Computed values

Crystal & Functional & Nearest-neighbour B_ads–Ir_surf distance [Å] & Nearest-neighbour C_ads–Ir_surf distance [Å] & Nearest-neighbour O_ads–Ir_surf distance [Å] & Internal B-O bond length of the adsorbate [Å] & d$_{max}$(O-C) within the adsorbate [Å] & r$_{max}$(C–C), adsorbate-internal bonds [Å] \\
\hline
BOC(CH$_3$)(CHC(CH$_3$)(O)) adsorbed on the Ir (100) facet & rev-vdW-DF2 & 2.22 & 2.11 & 2.04 & 1.41 & 1.44 & 1.52 \\